DFT results

compound  space group  functional  result
Al₂NbTi₃C₂  P3m1  r2SCAN meta-GGA  density 4.66 g/cm3; energy relative to competing phases 7 meV atom⁻¹; cohesive energy Ec 6.12 eV per atom; Fermi-level density of states 0.33 per eV per atom
ZnNa₂O₂  P2₁/c  HSE06 hybrid DFT  theoretical min. direct gap 3.14 eV
ZnCuAgGeTe₄  I4̄  HSE06 hybrid DFT  theoretical band-gap energy 0.95 eV
Cd4Te3Se  Pmn21  r2SCAN+rVV10  modulus of elasticity in shear 13 GPa; Young modulus 36.4 GPa